Computed values

| Crystal | Symmetry | Theory | n_max at 633 nm |
|---|---|---|---|
| Ta₁₂MoO₃₃ | C2 | r2SCAN with the gap of HSE06, with independent particles | 2.15 |